Computed values

compound, space group, method, density of states at the Fermi energy including spin-orbit interaction [per eV per atom]
La4GaTe2Se, P2/m, r²SCAN+rVV10, 0.50
La3IrIn5, P-62m, r2SCAN, 0.46